* SbI3Br2Cl6 (space group No. 2): r²SCAN+rVV10 theoretical density 3.70 g/cm³, formation energy ΔEcp relative to the most competing phases -3 meV/atom, atomization energy per atom 2.03 eV per atom
* germanium dichloride (GeCl2) (space group No. 164): r²SCAN+rVV10 theoretical density 3.13 g/cm³, atomization energy per atom 3.10 eV per atom
* SrAl2Si2 (space group No. 164): DFT-r2SCAN theoretical density 2.90 g/cm³, formation energy ΔEcp relative to the most competing phases -62 meV/atom, atomization energy per atom 4.02 eV per atom, density of states at the Fermi level 0.08 per eV per atom
* NaAgY2S4 (space group No. 10): DFT-r2SCAN theoretical density 4.12 g/cm³, formation energy ΔEcp relative to the most competing phases 21 meV/atom, atomization energy per atom 4.84 eV per atom